{"formula": "Ag3ZnIn3", "sg": "#194", "case": "(0001) facet, 11.1 Å thick film", "xc": "HSE06", "computed band gap E_g [eV]": 0.00}